Simulation summary

According to r²SCAN, CaMgP$_{2}$Pt$_{2}$ [Pmc2$_{1}$] has a density of 7.82 g/cm³, an energy above competing phases of 2 meV/atom, a cohesive energy of 4.73 eV/atom and a states at Fermi level of 0.16 per eV per atom.